Simulation summary

| Compound | Space group | Functional | Quadrupole coupling size (Zn) [MHz] | Highest NQR line (Zn) [MHz] |
|---|---|---|---|---|
| ZnCdPbO4 | Imma | r2SCAN meta-GGA | 4.05 | 1.15 |